Computed values

TaIrSe4 in Cm was studied in r2SCAN+rVV10, where its mean atomic volume equals 22.0 Å^3/atom. A random solid solution of CdS₀.₈₈₆Se₀.₁₁₄ in F-43m was studied in r2SCAN+rVV10, where its mean atomic volume equals 25.4 Å^3/atom. InLiBr₄ in C2/m was studied in r2SCAN+rVV10, where its mean atomic volume equals 27.2 Å^3/atom. A random solid solution of CaAl₀.₂₅V₁.₇₅O₄ in P2₁/c was studied in r2SCAN+U, where its mean atomic volume equals 10.4 Å^3/atom.